{"compound": "Al3Sc", "space_group": "Pm-3m", "system": "Mn on Al's site, rich limits set by the pure elements or spontaneous vacancies, ignoring other compounds", "method": "PBEsol on r2SCAN geometries", "remark": "not checked against measurements", "Mn impurity formation energy in the Al-rich limit, referenced to bulk Mn [eV]": 0.69, "Mn impurity formation energy in the Sc-rich limit, referenced to bulk Mn [eV]": 0.06}
{"compound": "gas-phase dissociative ionization e⁻ + SnH2(NCMe) → SnH2⁺ (as loosely held pieces) + MeCN + 2 e⁻", "system": "NCMe: acetonitrile", "method": "CCSD(T)//ωB97X-D3(BJ)", "remark": "not checked against measurements", "Eth (thermochemical, 0 K) [eV]": 8.32}
{"compound": "slab model of the orthorhombic Pca21 Hf0.5Zr0.5O2 (001) surface (free-standing, 6 cation layers)", "system": "polarization along c, Hf and Zr on alternating planes, (1×2) surface cell of 53 Å² with 1 OH⁻ bound to the positive side and 1 H⁺ to the negative side", "method": "HSE06 on r2SCAN+rVV10 geometries", "remark": "not checked against measurements; sensitive to the arrangement of H; the k-mesh can miss a band edge", "ionization potential of the positively poled surface [eV]": 8.75, "VBM depth below the vacuum level of the negative polar face [eV]": 7.66, "electron affinity E_vac − EC on the side with positive bound polarization charge [eV]": 3.64, "EA (negative polar face) [eV]": 2.54, "theoretical bandgap energy (counting any surface states) [eV]": 5.1}
{"compound": "Mo(NH2)(OH)*-to-Mo(H2O)(NH)* conversion on Mo/N-terminated beta-Mo2N(001)", "method": "harmonic transition-state theory on r2SCAN+rVV10//rev-vdW-DF2", "remark": "the same calculation in rev-vdW-DF2 missed its lab check on barriers", "log₁₀ of the backward rate constant kb (s⁻¹) at 300 °C": 8.9}
{"compound": "diamond cubic Si", "system": "Au substitutional, 1×10²⁰ cm⁻³ of defects in the -1 charge state, neglecting phonon-carrier scattering", "method": "r2SCAN + T-matrix and Boltzmann transport", "remark": "this method missed its lab check on dopants that give free carriers; rough, as its electronic state depends on the k-points; sensitive to a small gap between the defect's levels", "suppression of the phonon thermal conductivity at room temperature [%]": 74, "additional thermal resistivity at room temperature [m K/kW]": 17}
{"compound": "an isolated pair of neutral P and Se atoms", "system": "lowest electronic state found, head-on collision, by centre-of-mass energy", "method": "scalar-relativistic MP2", "remark": "not checked against measurements", "distance of closest approach at 1 eV [angstrom]": 1.616, "distance of closest approach at 3 eV [angstrom]": 1.559, "distance of closest approach at 10 eV [angstrom]": 1.432, "distance of closest approach at 30 eV [angstrom]": 1.246, "distance of closest approach at 100 eV [angstrom]": 0.974, "distance of closest approach at 300 eV [angstrom]": 0.723}
{"compound": "amorphous InGaZnO_x (In/Ga/Zn molar ratio 5/1/6)", "system": "O atom (bonded to 2 In and 1 Zn; 3.10 Å from the defect) at an O vacancy holding one H (charge -1; as H on metal; the missing O was bonded to 3 In; nearest metals In at 1.9 Å, In at 2.2 Å, In at 2.4 Å, In at 2.5 Å and Ga at 3.6 Å)", "method": "LAK on r2SCAN geometries", "remark": "such values missed their lab check; a learned potential made the glass; it may ionize in a larger cell; metals trap two of the electrons, and in HSE06 such forms are almost never as stable as charge +1; includes a lasting rearrangement of the glass", "¹⁷O quadrupolar coupling constant C_Q [MHz]": 4.57}
{"compound": "polar-oriented GaN with SiO2 overlayers", "system": "N atom (bonded to 4 Ga at 1.89 to 2.17 Å; 1.9 Å from the defect's centre; 1.2 Å into the GaN from the interface at the Ga face (0001) of GaN) at a Ga dangling bond (backed by three N) (charge +1; 1.1 Å into the GaN from the interface at the Ga face (0001) of GaN) in a stack", "method": "HSE06 ΔSCF", "remark": "atoms' shifts narrowly missed their lab check; one small model of the interface", "N 1s BE shift vs. the same atom without the defect [eV]": 0.94}
{"compound": "wurtzite GaN", "space_group": "P63mc", "system": "Pt on Ga's site, charge 0, spin 3/2, about C3v symmetry, nucleus: Ga with 4 N at 1.93 to 1.95 Å, 3.2 Å from the atom with the most spin, mean of 3 alike", "method": "hybrid DFT (HSE06)", "remark": "the sign means little, as η is near 1", "⁶⁹Ga quadrupolar coupling constant CQ [MHz]": 4.71, "electric field gradient asymmetry parameter": 0.97}
{"compound": "S + Se system (two neutral atoms in free space)", "system": "lowest state found, referenced to the free atoms", "method": "scalar-relativistic Hartree-Fock", "remark": "not checked against measurements", "interaction potential at an internuclear distance of 1.8 Å [eV]": -0.815, "interaction potential at an internuclear distance of 2 Å [eV]": -1.715}
{"compound": "amorphous indium zinc oxide with an atomic In:Zn ratio of 1:3", "system": "O atom (neighbours Zn at 1.90 Å (which has 3 O), Zn at 1.96 Å (4 O), Zn at 2.07 Å (4 O), In at 2.23 Å (6 O); 2.18 Å from the defect) at an O vacancy (charge +1; the missing O was bonded to 1 In and 3 Zn; nearest metals Zn at 1.9 Å, Zn at 2.0 Å, Zn at 2.1 Å, In at 2.2 Å and Zn at 3.1 Å)", "method": "LAK on r2SCAN geometries", "remark": "a learned potential made the glass; it may ionize in a larger cell; this form is never the stable one in HSE06", "Ns↑ − Ns↓ in the atom's PAW sphere [electrons]": 0.005, "l = 1 projected spin population in the atom's PAW augmentation sphere [electrons]": 0.053}
{"compound": "amorphous Zn2SiO4", "system": "reaction Si-O + H2O → Si-OH + H-O of one molecule with one Si-O bond, mean over 3 typical bonds", "method": "r2SCAN on r2SCAN+rVV10 geometries", "remark": "barely checked against measurements; a learned potential made the glass; probably about 0.2 eV too low, to judge by coupled cluster on molecules; the search is unsure in glasses with a metal; at some sites the attacked bond doesn't fully break; at some sites it includes a lasting rearrangement of the glass", "energy of the transition state with respect to the separated reactants (free molecule and glass) [eV]": 1.47}
{"compound": "Ru", "space_group": "Fm-3m", "system": "Al replacing Ru at the coherent twin interface with (111) twin plane", "method": "RPBE on r2SCAN geometries", "remark": "not checked against measurements; the reference site may not be converged", "segregation energy at the site closest to the fault plane (negative = bound) [eV]": 0.082, "segregation energy at the lowest-energy site near the fault (negative = bound) [eV]": -0.063}
{"compound": "AlN (wurtzite), Mg content 16.7% and Zr content 16.7% of cation sites", "system": "(0001) thin film under -2% biaxial strain, one quasirandom Al32Mg8Zr8N48 supercell, monodomain state", "method": "DFT (r2SCAN)", "remark": "not checked against measurements", "elastic tensor component C11 [GPa]": 324, "elastic tensor component C12 [GPa]": 152, "elastic tensor component C13 [GPa]": 121, "elastic tensor component C33 [GPa]": 284, "elastic tensor component C44 [GPa]": 85}
{"compound": "amorphous indium gallium oxide with an atomic In:Ga ratio of 1:1", "system": "In atom (with a share of the trapped electrons; neighbours O at 2.08, 2.14, 2.19 and 2.21 Å; nearest metal In at 2.93 Å; 2.53 Å from the defect) at interstitial H (charge -1; as a hydroxyl; nearest metals Ga at 2.3 Å, In at 2.5 Å, In at 2.7 Å, In at 2.7 Å and In at 2.9 Å)", "method": "r2SCAN ΔSCF", "remark": "not checked against measurements; a learned potential made the glass; metals trap two of the electrons, and in HSE06 such forms are almost never as stable as charge +1; without the cell's charged background, about 0.2 eV higher per unit of positive charge", "In 3d binding energy relative to the average for indium in the defect-free film [eV]": -0.45}
{"compound": "InGaZnO4 (amorphous, quench rate = 3 K/ps)", "system": "Ga atom (bonded to 5 O; 3.82 Å from the defect) at interstitial H (charge +1; as a hydroxyl; nearest metals Zn at 2.3 Å, In at 2.7 Å, In at 2.7 Å, In at 2.8 Å and Zn at 3.0 Å)", "method": "HSE06 on r2SCAN geometries", "remark": "such values missed their lab check; a learned potential made the glass", "⁷¹Ga quadrupole coupling constant (C_Q) [MHz]": -16.2}
{"compound": "electron-induced heterolytic cleavage MnO3Cl → MnO3⁺ + Cl⁻ with isomerization of the cation in the gas phase", "method": "B2GP-PLYP-D3(BJ)//ωB97X-D3(BJ)", "remark": "not checked against measurements; the double hybrid and the other functionals disagree", "Eth (thermochemical, 0 K) [eV]": 14.30}
{"compound": "the aqueous conversion of C2H7O7P2⁻ (singlet, closed by a hydrogen bond from an acidic OH to another of its oxygens, protonated at alcohol O and phosphoryl O ×3) to C2H7O7P2⁻ (singlet, protonated at alcohol O and phosphoryl O ×3)", "system": "ligand, in any protonation state: 1-hydroxyethane-1,1-diphosphonate", "method": "PBE0-D3(BJ)/SMD//B3LYP-D4 with no outer waters", "remark": "not checked against measurements", "standard Gibbs energy change at 25 °C [kJ/mol]": 26.3}
{"compound": "H interstitial in 5:1:3 (In:Ga:Zn) amorphous In-Ga-Zn oxide", "system": "averaged over sites", "method": "hybrid DFT (HSE06)", "remark": "a learned potential made the glass; not checked against measurements; the RPA puts such levels lower in energy", "(+1/-1) transition level below the conduction band minimum (only hydride configurations counted for charge -1) [eV]": -1.22}
{"compound": "amorphous InGaZnO_x (In/Ga/Zn molar ratio 2/1/2)", "system": "Ga atom (with a share of the trapped electrons; neighbours O at 1.85, 1.90 and 1.94 Å; nearest metal Ga at 2.54 Å; 1.61 Å from the defect) at an O vacancy (charge 0; the missing O was bonded to 1 In and 2 Ga; nearest metals Ga at 1.6 Å, Ga at 1.6 Å, In at 2.7 Å, Ga at 3.2 Å and Zn at 3.3 Å)", "method": "HSE06 on r2SCAN geometries", "remark": "such values missed their lab check; a learned potential made the glass", "⁷¹Ga quadrupole coupling constant (C_Q) [MHz]": -20.9, "quadrupolar asymmetry parameter ηQ": 0.64}
{"compound": "gaseous GaH2(NH2)", "system": "name: amidodihydridogallium", "method": "PBE0-D3(BJ)//ωB97X-D3(BJ)", "remark": "not checked against measurements", "adiabatic IP [eV]": 9.05}
{"compound": "the aqueous cleavage of the Si-O bond of Si(OSi(OH)3)F2-OSi(OH)3 (a cluster model of SiO2) by HF", "system": "3 further explicit waters, etchant at 1 mol/L, associative path", "method": "LC-ωPBE-D3(BJ)/SMD//B3LYP-D4", "remark": "this method missed its lab check", "Gibbs free energy barrier at 25 °C (largest rise from the reactants or any preceding minimum) [kJ/mol]": 40.2, "decadic logarithm of the Eyring–Polanyi rate per bond in s⁻¹ at 25 °C with etchant at 1 mol dm⁻³": 5.8}
{"compound": "reaction Al(CH3)2(Cp)* → Al(CH3)2* + (Cp)* on Al/Ni-terminated NiAl(110)", "method": "harmonic transition-state theory on rev-vdW-DF2", "remark": "this method missed its lab check on barriers; no saddle was found on the path", "lg(k_rev/s⁻¹) at 300 °C, site-normalised, unit coverages": 10.0, "common logarithm of the reaction probability per molecule striking the surface from the gas at 300 °C": 0.0}
{"compound": "EtOH adsorbed on Si0.5Ge0.5(100), with OH on each dimer's Si and H on its Ge, on alternate sides of the row", "system": "coverage 0.82 per nm², intact", "method": "ωB97M-V//r2SCAN+rVV10", "remark": "not checked against measurements; one random arrangement of the alloy", "Ead (negative values indicate attraction to the surface) [eV]": -0.73}
{"compound": "Sn-doped InGaZnO4 (R3m, 6.25% of Ga sites, 7.7×10²⁰ cm⁻³)", "system": "Ga and Zn ordered into separate layers, periodic impurities in the neutral charge state, lattice vectors from r2SCAN before doping, SOC off", "method": "LAK on r2SCAN geometries", "remark": "not checked against measurements", "EF − E_CBM [eV]": 0.950}
{"compound": "the aqueous cleavage of the Si-O bond of SiF2-O in the ring SiF2O(SiH2O)4 (a cluster model of SiO2) by OH⁻", "system": "3 further explicit waters, etchant at 1 mol/L, associative path", "method": "r2SCAN-D4/SMD//B3LYP-D4", "remark": "this method missed its lab check; no saddle was found, so a constrained structure stands in for it", "ΔG‡(TS1) vs. separated reactants (Si–O formation + H transfer, 25 °C) [kJ/mol]": 33.2}
{"compound": "gaseous NbH5⁺", "system": "doublet, rearranged, cation of: niobium pentahydride", "method": "ωB97X-D3(BJ)", "shortest Nb–H distance [angstrom]": 1.719}
{"compound": "N + Hg system (two neutral atoms in free space)", "system": "different orbitals for different spins, lowest state found", "method": "scalar-relativistic r2SCAN", "net number of unpaired electrons at 0.5 Å": 1, "net number of unpaired electrons at 0.6 Å": 1, "net number of unpaired electrons at 0.7 Å": 1, "net number of unpaired electrons at 0.8 Å": 1, "net number of unpaired electrons at 0.9 Å": 1, "net number of unpaired electrons at 1 Å": 1}
{"compound": "O-deficient, Y-doped monoclinic HfO2 (P21/c), 6.25% of cation sites holding Y and 1.56% of O sites empty for charge neutrality", "system": "epitaxially strained to the (001) plane of the polar phase at -1% biaxial strain, in its own lowest-energy orientation, single Hf30Y2O63 SQS", "method": "DFT (r2SCAN)", "remark": "not checked against measurements", "direction-averaged clamped-strain static permittivity": 17.1, "clamped out-of-plane static dielectric constant with the long axis normal to the film and the 2-fold axis in-plane": 14.8, "mean electronic dielectric constant": 4.51, "smallest eigenvalue of the static εr tensor at zero strain change": 14.4, "intermediate principal static κ at fixed strain": 18.2, "largest principal static dielectric constant at fixed strain": 18.6}
{"compound": "a-SiO2 in the dried state (surface concentration of free OH: 1.4/nm²) with Si sites that are strained and exposed", "system": "reaction O-H* + Ru(tmm)(CO)3 → O-Ru(CO)3(tmm·H)* (Ru(tmm)(CO)3 = tricarbonyl(trimethylenemethane)ruthenium) at a full inhibitor layer of aniline (bound by aniline → C6H6N* + H*; 1.4 per nm²), slab cell with a surface area of 1.45 nm²", "method": "HSE06-D3(BJ)//r2SCAN+rVV10", "remark": "not checked against measurements; a higher saddle may lie on the way; an unconfirmed saddle; one patch of a glass that a learned potential made; the slab has a lower form", "TS energy relative to separated reactants [eV]": 0.55, "Ea from the adsorbed state [eV]": 1.29, "ΔE‡ shift of the TS level by the inhibitor (inhibited − uninhibited, best site on each) [eV]": 0.36}
{"compound": "AlN (wurtzite), Ca content 8.33% and Si content 8.33% of cation sites", "system": "(0001) epitaxial film, +3% biaxial strain, alloy modeled by one Al40Ca4Si4N48 SQS", "method": "DFT (LDA)", "remark": "not checked against measurements", "static dielectric tensor component ε11 = ε22 at constant strain (3 ∥ c)": 9.39, "static dielectric constant parallel to c at constant strain, ε∥^S": 11.02}
{"compound": "gaseous ZrCp(NH2)", "system": "name: amido(cyclopentadienyl)zirconium", "method": "ωB97X-D3(BJ)", "Hirshfeld partial charge on zirconium [e]": 0.36, "Hirshfeld charge on the Cp ligand [e]": -0.12, "Hirshfeld charge on the NH2 ligand [e]": -0.24, "Zr Hirshfeld spin population": 1.72, "total Hirshfeld spin population of the C5H5 fragment": 0.24, "spin population of the amido fragment from Hirshfeld analysis": 0.04}